4H-silicon carbide, pair made of a substitutional beryllium impurity at the silicon site and a substitutional sulfur impurity at the carbon site, 4H polytype, charge +1, spin 1/2, on the hexagonal site of Si and the quasi-cubic site of C, about C1 symmetry, nucleus: Si with 4 C at 1.87 to 1.89 Å, 1.87 Å from the atom with the most spin, the lower in isotropic coupling's size of 2 such by PBEsol on HSE06 geometries → N↑ − N↓ in the atom's Voronoi cell 0.005 electrons
monoclinic hafnium oxide, pair made of a substitutional barium impurity at the hafnium site and an oxygen monovacancy, charge -3, spin 1/2, on the O site with 3 Hf at a mean 2.08 Å, about C1 symmetry, nucleus: Hf with 7 O at 2.05 to 2.24 Å, 3.49 Å from the atom with the most spin by DD-PBE0 on HSE06 geometries → N↑ − N↓ in the atom's Voronoi cell 0.006 electrons
ordered Hf0.5Zr0.5O2 (Pc), pair made of a substitutional gallium impurity at the hafnium site and a substitutional yttrium impurity at the zirconium site, polar orthorhombic phase, Hf and Zr in alternate (001) planes, charge -1, spin 1/2, about C1 symmetry, nucleus: Hf with 7 O at 2.03 to 2.29 Å, 2.29 Å from the atom with the most spin by DD-PBE0 on HSE06 geometries (remark: this charge is never the stable one) → N↑ − N↓ in the atom's Voronoi cell -0.012 electrons
silicon-I, pair made of a substitutional gold dopant and chromium at an interstitial site, charge -1, spin 2, about Cs symmetry, nucleus: Si with 4 Si at 2.32 to 2.44 Å and 1 Cr at 2.49 Å, 2.49 Å from the atom with the most spin, mean of 2 alike by r²SCAN on HSE06 geometries (remark: sensitive to the k-mesh) → N↑ − N↓ in the atom's Voronoi cell 0.110 electrons